DFT (PBE) predicts that SiCO₄ in C222₁ (remark: doubtful: it includes the strain energy of another functional's geometry) has an energy of mixing from SiO2 and CO2 in the P41212 structure of 14.66 meV/atom.